{"compound": "the product complex of the gas-phase ligand exchange CrO2Cl2 + AlI3 → CrO2ClI + AlClI2", "system": "singlet", "method": "ωB97X-D3(BJ)", "Cr-Cl distance (bond that the reaction breaks) [Å]": 4.70, "Cr-Cl Mayer bond order (bond that the reaction breaks)": 0.00, "Al-I distance (bond that the reaction breaks) [Å]": 4.41, "Al-I Mayer bond order (bond that the reaction breaks)": 0.00, "Cr-I distance (bond that the reaction forms) [Å]": 2.40, "Cr-I Mayer bond order (bond that the reaction forms)": 1.34}